Q: What does PBEsol give for Si: the Si(001) surface with 3 O added, structure 81b8e0?
A: The ΔE vs. initial structure is -0.37 eV.